Computed values

formula; space group; system; method; remark; result
ScZr12Al3; P4/mmm; neutral Zr vacancy (site 4 of 5), 32-atom cell; OFR2; -; average DOS within approximately ±0.4 eV of the Fermi level 1.075 states/eV per atom
(1 1 0)-oriented Ca₂AuBi surface; #225; 7.9 Å thick film; HSE12; doubtful: it includes the strain energy of another functional's geometry; surface energy γ 0.59 J m-2
In₃Ga₃S₂Te₄; #8; sheet, 1-layer-thick film; r²SCAN+D3(BJ); -; average electron effective mass 0.31 m_0
InGa4Te7; Pmn21; neutral Te vacancy (site 3 of 4), 24-atom cell, from the pure elements; DFT-LDA; doubtful: it includes the strain energy of another functional's geometry; ΔE_f 1.41 eV
CaCr2B6; Immm; neutral Ca-on-Cr antisite, 27-atom cell; GGA-PBEsol; -; average DOS within approximately ±0.4 eV of the Fermi level 0.362 states/eV per atom
HgZn2Te3; Cc; (010) surface, 13.2 Å film; r²SCAN; -; electron affinity χ 3.84 eV
Nb₂WS₅Se; #8; -; r²SCAN+D3(BJ); -; "a-axis length 5.731 Å; b-axis lattice constant 9.901 Å; length of lattice vector c 6.406 Å; D_calc 5.818 g/cm3; ⟨d_NN⟩ 2.437 Å; conventional-cell β 107.0 °"
FeNi₁₄Si; #123; neutral Hᵢ defect, 32-atom cell, μ_i = μ_i(pure element); MACE-MPA-0 (machine-learned potential); -; ΔE_f -0.14 eV
Pt₂Al₃; #164; -; HSE; -; average DOS within approximately ±0.4 eV of the Fermi level 0.154 states/eV per atom
Ca₂Pt₃InGa₄; #115; neutral V_Pt defect (8-fold site), 30-atom cell, μ_i = μ_i(pure element); GGA-PBEsol; -; ΔE_f 1.80 eV
Ca₂AgIn; #225; Au_Ag defect, 1-in-8 replacement; r²SCAN; -; substitution energy E_sub -0.90 eV
(1 1 0)-oriented NbRh₂Al₃ surface; #123; 6.2 Å thick film; r²SCAN+SOC; -; average DOS within approximately ±0.2 eV of the Fermi level 0.668 states/eV per atom